WCrO4 (Immm) (+4.5% shear strain between [001] and [010]) was studied in PET-OMat-S (machine-learned potential) (remark: doubtful: it relaxed to a cell whose proportions differ from the given one's by over 8%), where its energy relative to the unstrained cell equals 6.954 meV/atom and its shear stress equals 4.357 GPa.
CdZn$_{2}$S$_{3}$ (I$\bar{4}$m2, tetragonal) (+2% biaxial strain in the (001) plane) was studied in Stillinger-Weber (force field), where its energy relative to the unstrained cell equals 6.553 meV/atom and its mean in-plane stress, positive in tension equals 2.428 GPa.
L12 PdCu$_{3}$ (+1% biaxial strain in the (001) plane) was studied in PET-OMat-S (machine-learned potential), where its energy relative to the unstrained cell equals 1.120 meV/atom and its mean in-plane stress, positive in tension equals 1.353 GPa.
Within LDA, W$_{3}$MoS$_{8}$ (P$\bar{6}$m2, hexagonal) (-1.5% biaxial strain in the (0001) plane) is found to have an energy relative to the unstrained cell of 7.859 meV/atom and a mean in-plane stress, positive in tension of -5.090 GPa.
Within PET-OMat-S (machine-learned potential), cubic GaN (+1.2% biaxial strain in the (110) plane) is found to have an energy relative to the unstrained cell of 3.959 meV/atom and a mean in-plane stress, positive in tension of 4.389 GPa.
Within SevenNet-0+D3(BJ) (machine-learned potential), In$_{2}$Ga$_{6}$Te$_{3}$Se$_{5}$ (P3m1, trigonal) (+3.6% shear strain between [1-100] and [0001]) is found to have an energy relative to the unstrained cell of 0.635 meV/atom and a shear stress of 0.192 GPa.
Within rigid-ion Morse (force field), MgZn2O3 (Cmc21) (+4.5% shear strain between [010] and [100]) is found to have an energy relative to the unstrained cell of 2.494 meV/atom and a shear stress of 1.512 GPa.
Pd$_{2}$Ni$_{2}$SiGe$_{3}$ (Pm, monoclinic) (+2.4% biaxial strain in the (001) plane) was studied in MACE-MPA-0 (machine-learned potential), where its energy relative to the unstrained cell equals 8.032 meV/atom and its mean in-plane stress, positive in tension equals 3.511 GPa.